Task: estimate the r2SCAN result for hexagonal SnCuTb3Se7 (P6_3, #173).
Answer: main component Vzz of the EFG tensor at Cu 8.15 ×10²¹ V/m², ηQ(Cu) 0.00, absolute value of eQV_zz/h at the copper nucleus 43.4 MHz, highest zero-field quadrupole resonance frequency of the Cu nuclei 21.7 MHz, main component Vzz of the EFG tensor at Sn -2.01 ×10²¹ V/m² and ηQ(Sn) 0.00

Task: estimate the r2SCAN result for orthorhombic ZnLi2N2H2 (Pbcn, #60).
Answer: formation energy per atom -0.50 eV per atom

Task: estimate the r2SCAN+rVV10 result for PuI2Cl6 (C2/c).
Answer: theoretical direct gap Eg^dir 0.09 eV and theoretical band gap in the presence of spin-orbit coupling 0.08 eV

Task: estimate the r2SCAN result for orthorhombic SnCoSb (Pmn2_1, #31).
Answer: mean Bader charge on cobalt atoms -0.28 e, mean Bader charge on tin atoms 0.26 e and mean Bader charge on antimony atoms 0.02 e

Task: estimate the r2SCAN result for LaRh2Cu3 (P6/mmm).
Answer: g(EF) 0.82 per eV per atom

Q: What does r2SCAN+U give for cubic lithium chromite (LiCrO2) (Fd-3m, #227)?
A: The splitting between the top valence band and the next same-spin band is 0.00 eV.

Task: estimate the r2SCAN result for La6CoIn2C (R-3).
Answer: imaginary part of the dielectric constant due to interband transitions at 3 eV 12 and imaginary part of the dielectric constant due to interband transitions at 5 eV 6.5

Task: estimate the r2SCAN+rVV10 shifted to the HSE06 gap result for monoclinic C10H12IN5O3 (P2_1, #4).
Answer: threshold energy for direct absorption of 1 per micrometer 4.33 eV, theoretical E_onset − Eg 0.01 eV, threshold energy for direct absorption of 10 per micrometer 4.34 eV, direct-transition absorption coefficient α(589 nm) 0.00 per μm and theoretical maximum power conversion efficiency of a 0.5 μm thick solar cell from direct absorption 0.0 %

Task: estimate the r2SCAN result for cubic RhTlRb2F6 (Fm-3m, #225).
Answer: formation energy per atom -2.37 eV per atom

Q: What does r2SCAN give for tetragonal ordered ScGa0.8Al0.2 (P4/mmm, #123)?
A: The formation energy per atom is -0.60 eV per atom.

Task: estimate the r2SCAN+rVV10 result for orthorhombic Zn3Cs2Se4 (Ibam, #72).
Answer: volume 28.1 Å^3/atom

Q: What does r2SCAN give for tetragonal Ga5Ru4Co (P4/mmm, #123)?
A: The formation energy per atom is -0.29 eV per atom.

Q: What does r2SCAN give for tetragonal Al3Pt4MnY2 (P-4m2, #115)?
A: The formation energy per atom is -1.11 eV per atom.

Task: estimate the r2SCAN+U result for monoclinic PuAg2Cs3Cl8 (C2/m, #12).
Answer: saturation magnetic polarisation Js 0.12 T

Task: estimate the r2SCAN result for HfZr2Ni4Bi4 (I-42m).
Answer: occupation n_5d per Hf atom 3.1, centre of gravity of the occupied Hf 5d states with respect to the top of the valence band -2.21 eV, occupation n_4d per Zr atom 3.2, centre of gravity of the occupied Zr 4d states with respect to the top of the valence band -2.22 eV, occupation n_3d per Ni atom 8.9 and centre of gravity of the occupied Ni 3d states with respect to the top of the valence band -1.89 eV

Task: estimate the r2SCAN result for tetragonal Zn2CuGeSe4 (I-42m, #121).
Answer: volume 23.2 Å^3/atom